DFT results

Q: What does HSE06+SOC give for electrons in Zn5In2S8 in I-4m2?
A: The (S²σ/τ)_max at T = 900 K subject to abs(S) ≥ 100 μV/K is 9.1 ×10¹⁰ W/(m K² s).

Q: What does DFT-HSE06 give for electrons in LiHoO2 in P21/c?
A: The (S²σ/τ)_max at room temperature is 2.8 ×10¹⁰ W/(m K² s), the (S²σ/τ)_max at T = 600 K is 7.8 ×10¹⁰ W/(m K² s) and the (S²σ/τ)_max at T = 900 K is 14 ×10¹⁰ W/(m K² s).